First-principles data

Task: estimate the rev-vdW-DF2 result for Pd<sub>3</sub>SeS<sub>5</sub> (R3) (+2% equibiaxial strain in (0001)).
Answer: D(E) averaged from about 0.2 eV below to about 0.2 eV above E<sub>F</sub> 0.355 states/eV per atom, strain energy E<sub>s</sub> 7.302 meV atom⁻¹ and mean in-plane normal stress in the tension-positive convention 3.341 GPa